[r2SCAN on HSE06 geometries] monoclinic ZrO2, substitutional Nb impurity at the Zr site neighboring an O vacancy, charge 0, spin 1/2, on the O site with 4 Zr at a mean 2.21 Å, about C1 symmetry, nucleus: O with 1 Nb at 2.04 Å and 2 Zr at 2.07 to 2.14 Å, 2.04 Å from the atom with the most spin (remark: the sign means little, as η is near 1): quadrupole coupling eQVzz/h of ¹⁷O = -1.38 MHz
[r2SCAN on HSE06 geometries] monoclinic HfO2 in P21/c, Zr on Hf's site next to a vacancy of O, charge -1, spin 1/2, on the O site with 4 Hf at a mean 2.20 Å, about C1 symmetry, nucleus: O with 2 Hf at 2.00 to 2.08 Å and 1 Zr at 2.12 Å, 2.12 Å from the atom with the most spin: quadrupole coupling eQVzz/h of ¹⁷O = 0.75 MHz, net spin on the atom (in its Voronoi cell) = 0.050 electrons
[PBEsol on HSE06 geometries] α-Al2O3 in R-3c, Mg on Al's site next to interstitial Cu, charge -1, spin 1/2, about C3 symmetry, nucleus: O with 3 Al at 1.79 to 1.88 Å and 1 Cu at 2.14 Å, 2.38 Å from the atom with the most spin, mean of 3 alike (remark: this charge is never the stable one; the sign means little, as η is near 1): quadrupole coupling eQVzz/h of ¹⁷O = 1.43 MHz
[PBEsol on HSE06 geometries] ordered Hf0.5Zr0.5O2 in Pc, no. 7, substitutional Sc impurity at the Hf site neighboring a substitutional Sc impurity at the Hf site, polar orthorhombic phase, Hf and Zr in alternate (001) planes, charge -1, spin 1/2, about C1 symmetry, nucleus: O with 1 Hf at 2.02 Å, 1 Zr at 2.12 Å and 1 Sc at 2.16 Å, 2.68 Å from the atom with the most spin (remark: this charge is never the stable one; the sign means little, as η is near 1): quadrupole coupling eQVzz/h of ¹⁷O = 0.80 MHz